Simulation summary

* RuGe in F-43m, cubic: PET-OMat-S (machine-learned potential) ΔHf 0.55 eV per atom
* Hf3As4 in I-43d, cubic: PET-OMat-S (machine-learned potential) ΔHf -0.76 eV per atom
* HfZr2VS8 in P3m1, trigonal: rev-vdW-DF2 ΔHf -1.49 eV per atom
* GaTaO4 in C2, monoclinic: PBEsol (remark: doubtful: it includes the strain energy of another functional's geometry) ΔHf -2.25 eV per atom
* KSnAs in P63mc, hexagonal: PBEsol ΔHf -0.39 eV per atom
* ZrPtCo5Ge6 in Cmm2, orthorhombic: PET-OMat-S (machine-learned potential) ΔHf -0.32 eV per atom
* VOS in Pmn21, orthorhombic: vdW-DF (remark: doubtful: it includes the strain energy of another functional's geometry) ΔHf -1.62 eV per atom
* Hf2ZrTiSe8 in I-42m, tetragonal: PBE ΔHf -1.01 eV per atom
* AlGa3Sb4 in P-43m, cubic: PBE ΔHf -0.16 eV per atom
* KAsTe2 in P4/mbm, tetragonal: r2SCAN ΔHf -0.30 eV per atom
* Pb5C3Ge2 in P3m1: PBEsol ΔHf 1.09 eV per atom
* PbCaZr2O6 in P4/mmm, tetragonal: PBE ΔHf -2.81 eV per atom
* RuCuAl4 in P4/mmm, tetragonal: vdW-DF-cx (remark: doubtful: it includes the strain energy of another functional's geometry) ΔHf -0.19 eV per atom
* K2PbPBr in Cmmm, orthorhombic: SCAN ΔHf -0.71 eV per atom
* Zr3NbN4 in I4/mmm: MACE-MPA-0 (machine-learned potential) ΔHf -1.55 eV per atom
* MoNbCN in R3m: SevenNet-l3i5 (machine-learned potential) ΔHf -0.36 eV per atom
* Zn3Sb2P4 in P-43m: r2SCAN ΔHf 0.19 eV per atom
* Hf6ZrTaN8 in Fmm2, orthorhombic: PBEsol ΔHf -1.86 eV per atom
* La2YAl3O9 in Cmmm, orthorhombic: LAK (remark: doubtful: it includes the strain energy of another functional's geometry) ΔHf -3.61 eV per atom
* ScInAlN3 in P-3m1, trigonal, P-3m1 order with 17% unlike pairs: LAK (remark: doubtful: it includes the strain energy of another functional's geometry) ΔHf -1.01 eV per atom
* Mo3Mn5Ni3Al in P3m1, trigonal: PBE ΔHf -0.09 eV per atom
* Al4TaC4 in P-3m1, trigonal: PBE ΔHf -0.22 eV per atom
* YGa4BN6 in P3m1: rSCAN (remark: doubtful: it includes the strain energy of another functional's geometry) ΔHf -0.56 eV per atom
* TaV2C2Si in P3m1: rev-vdW-DF2 (remark: doubtful: it includes the strain energy of another functional's geometry) ΔHf -0.58 eV per atom